Simulation summary

## NiPt$_3$Si$_4$Sr$_2$ (space group P-4m2)
PET-OMat-S (machine-learned potential) results
lowest optical phonon at the zone centre (negative if imaginary): 48.17 cm⁻¹